First-principles data

1. bilayer α-In₂Se₃ (tetrahedral sides facing away from each other) sliding from AbBcA BaCcB to AbBcA CbAaC stacking, under +2% biaxial strain, stacking listed bottom to top, anions in uppercase: optB86b-vdW (remark: not checked against measurements; sensitive to the choice of valence shells) interlayer E_bind 20.35 meV/Å², maximum lateral force per unit area during interlayer sliding 400 MPa
2. SiO2 on Si0.75Ge0.25(001) strained to Si, added As atom (bonded to 3 Si at 2.42 to 2.46 Å; 0.6 Å into the Si0.75Ge0.25 from the interface) at a Si dangling bond (backed by three Si) with As in place of the Si (charge 0; 0.6 Å into the Si0.75Ge0.25 from the interface) in a stack: HSE06 ΔSCF (remark: atoms' shifts narrowly missed their lab check; one small model of the interface; the alloy is an ordered stand-in) EB(As 3d, solid, from Si₀.₇₅Ge₀.₂₅ VBM) − EB(As 3d, AsH₃ gas, from E_vac) -8.06 eV
3. CH₃C(C)CC(CH)CH₃(ads) on Ru(101̄1): optB88-vdW//rev-vdW-DF2 (remark: the same calculation in rev-vdW-DF2 missed its lab check) E_form using CH₄ gas and H₂ gas as references 4.96 eV
4. a-Si₃N₄ with 4.3 NH₂/nm² and 4.3 NH/nm², reaction N-H* + HfCl4 → N-HfCl3* + HCl at a full inhibitor layer of butylamine (bound by BuNH2 → C4H11N*; 1.7 per nm²), less one molecule per cell,, supercell area of 1.16 nm²: rev-vdW-DF2//r²SCAN+rVV10 (remark: not checked against measurements; its edge-sharing tetrahedra may be unusually reactive; one patch of a glass that a learned potential made; the slab has a lower form) reaction energy including product desorption, relative to the separated reactants -0.75 eV
5. amorphous InGaZnO4 (cooled at 270 K/ps), O atom (bonded to 1 In, 1 Ga and 1 Zn; 3.79 Å from the defect) at interstitial H (charge +1; as a hydroxyl; nearest metals In at 2.5 Å, Zn at 2.5 Å, Zn at 2.7 Å, Zn at 2.7 Å and In at 2.7 Å): r2SCAN meta-GGA (remark: such values missed their lab check; a learned potential made the glass) electric quadrupole coupling constant C_Q of the O-17 nucleus 5.75 MHz, quadrupole asymmetry parameter η 0.13
6. bare Al(111), N atom (bonded to 2 C, and to Al of the surface) of intact adsorbed pyridine, coverage 0.91 per nm²: r²SCAN on r²SCAN+rVV10 geometries ground-state Bader charge of N -1.48 e, Bader charge on N in the core-hole state, including the charge of the hole -1.36 e, screening electrons gained by the adsorbate with the core hole (Bader count, which overstates charge transfer) 0.99
7. the reaction AlH3(N(CH3)3)* → AlH3* + N(CH3)3* on Al/Ni-terminated NiAl(110) precovered with 1.8 (Cp) per nm², 1.64 nm² cell: rev-vdW-DF2 (remark: this method missed its lab check on clean surfaces' barriers; only an estimate, as no saddle converged; the clean surface's cell may differ in width; the clean surface's value is doubtful) ΔEa,app (covered − clean), with gas-phase reference states 0.13 eV
8. Rh (rhodium metal) (No. 225), Ru on Rh's site at the coherent twin boundary on (111): PBEsol on r²SCAN geometries (remark: not checked against measurements) segregation energy at the site closest to the fault plane (negative = bound) -0.029 eV
9. ScPdSn (P-62c), r2SCAN structure: r²SCAN+SOC mean Fermi velocity vF 3.14 ×10⁵ m/s
10. Al₂O₃ on InGa₃Zn₂O₈ (both amorphous), O atom (bonded to 2 Al at 1.78 to 1.89 Å and 1 Ga at 1.90 Å; 1.4 Å into the amorphous Al2O3 from the interface) in a stack: r²SCAN ΔSCF on HSE06 geometries (remark: atoms' shifts narrowly missed their lab check; one small model of the interface; includes this model's interface dipole) ΔBE(O 1s) vs. the amorphous InGa₃Zn₂O₈ interior mean 0.61 eV
11. hydroxylated (1̄11) surface of monoclinic HfO₂ with 2.3 terminal and 2.3 bridging OH groups per nm², C atom (in C6H18HfN3; bonded to 3 H and N; one of 6 alike) of the adsorbed product of the step O-H* + HfCp(NMe2)3 → O-Hf(NMe2)3* + CpH, adsorbed at a surface density of 0.76 × 10¹⁴ per cm²: r²SCAN ΔSCF on r²SCAN+rVV10 geometries (remark: its lab check passed, but had no case like this; the product may have lower forms) C 1s core-level binding energy (CLBE, from the surface's pre-adsorption vacuum level, aligned to one measured peak) 290.73 eV
12. H-covered W(110) at a coverage of 14.2 H atoms/nm², starting from the clean surface, cell area 0.85 nm²: RPBE//r²SCAN+rVV10 (remark: r2SCAN+rVV10 missed its lab check on level shifts) vacuum level relative to the Fermi level 4.23 eV, work function shift with respect to the unmodified surface -0.41 eV